Calculated properties

| compound | space group | case | theory | result | lab value |
|---|---|---|---|---|---|
| La3Pt2Si2N3 | I4/mmm | (001) surface, ending in N over La and, on the other side, ending in LaN over N | DFT (r2SCAN) | averaged surface energy E_surf 1.03 J/m²; half the trace of the mean surface stress tensor (tensile positive) 1.8 N/m | - |
| Nd3S4 | I-43d | (100) surface, ending in half a plane of S over Nd and, on the other side, ending in half a plane of S over 2 Nd | DFT (r2SCAN) | averaged surface energy E_surf 0.72 J/m²; half the trace of the mean surface stress tensor (tensile positive) 0.7 N/m | - |
| BaRh2GaGe | I4mm | (101) surface, ending in half a plane of Ba over Rh and Ga and, on the other side, ending in half a plane of Ba over Rh and Ge | DFT (r2SCAN) | averaged surface energy E_surf 1.34 J/m²; half the trace of the mean surface stress tensor (tensile positive) 0.8 N/m | - |
| tetragonal calcium silicide (Ca5Si3) | I4/mcm | (101) facet, Ca termination above Ca and Si and, on the other side, Ca termination above Si, Ca, Si, Ca and Si | DFT (r2SCAN) | averaged surface energy E_surf 0.93 J/m²; half the trace of the mean surface stress tensor (tensile positive) 0.6 N/m | - |
| hexagonal scandium silver germanide (ScAgGe) | P-62m | (10-10) facet, half a layer of Ag termination above Ge and, on the other side, half a layer of Ag termination above ScAgGe | DFT (r2SCAN) | averaged surface energy E_surf 1.50 J/m²; half the trace of the mean surface stress tensor (tensile positive) 1.1 N/m | - |
| orthorhombic nickel silicide (NiSi2) | Cmce | (001) facet, half a layer of Si termination above Si | DFT (r2SCAN) | averaged surface energy E_surf 1.49 J/m²; half the trace of the mean surface stress tensor (tensile positive) -0.4 N/m | - |
| MgMn2O4 | Cm | (110) surface, ending in half a plane of Mn over Mn and 4 O and, on the other side, ending in half a plane of Mn over Mg | r²SCAN+U | averaged surface energy E_surf 1.54 J/m²; filled surface-state position with respect to the VB maximum 0.25 eV; half the trace of the mean surface stress tensor (tensile positive) -0.1 N/m | - |
| tetragonal Fe2MnGa intermetallic | I4/mmm | (101) facet, half a layer of Fe termination above Mn and, on the other side, half a layer of Fe termination above Ga | DFT (r2SCAN) | averaged surface energy E_surf 2.01 J/m²; half the trace of the mean surface stress tensor (tensile positive) 1.8 N/m | - |
| W | Pm-3n | (100) surface, ending in 3 W over W and, on the other side, ending in W over 3 W | DFT (r2SCAN) | averaged surface energy E_surf 3.61 J/m²; half the trace of the mean surface stress tensor (tensile positive) 3.9 N/m | W (bcc, Im-3m): mean surface energy 2.8 J/m² |
| SrNi2Si2 | Cmcm | (001) surface, ending in Si over 2 Ni and, on the other side, ending in Sr over Si | DFT (r2SCAN) | averaged surface energy E_surf 1.08 J/m²; half the trace of the mean surface stress tensor (tensile positive) -0.2 N/m | - |
| Mg3CdTe4 | P-43m | (110) surface, ending in Mg2Te2 over MgCdTe2 and, on the other side, ending in MgCdTe2 over Mg2Te2 | r²SCAN+rVV10 | averaged surface energy E_surf 0.45 J/m²; half the trace of the mean surface stress tensor (tensile positive) 0.2 N/m | - |
| hexagonal manganese ruthenium arsenide (MnRuAs) | P-62m | (11-21) facet, RuAs termination above Mn and, on the other side, 2 As termination above 2 Mn | DFT (r2SCAN) | averaged surface energy E_surf 1.27 J/m²; half the trace of the mean surface stress tensor (tensile positive) 2.2 N/m | - |